Zr(NMe2)4 adsorbed on bare Ru(0001), adsorbed as the whole molecule, 0.99 per square nanometre / rev-vdW-DF2 / shortest interfacial Zr-Ru bond, adsorbate Zr to substrate Ru: 2.87 Å